PBEsol on r2SCAN+rVV10 geometries predicts that free-standing wz-GaN(11-20) (bulk space group P6_3mc, thickness of 10 cation layers) (adsorbate density 1 H2O/29 Å² on each face) (remark: not checked against measurements) has a total energy referenced to the bulk P63mc wurtzite crystal and isolated H2O molecules (T = 0 K) of 132.4 meV per cation.
one-shot HSE06 on r2SCAN+rVV10 orbitals and geometries gives a free-standing (11-20) film of 10 cation layers cut from wurtzite (P63mc) AlN (with 1 H2O taken up on each face per 27 Å² cell) (remark: not checked against measurements) a total energy referenced to the bulk P63mc wurtzite crystal and isolated H2O molecules (T = 0 K) of 137.6 meV per cation.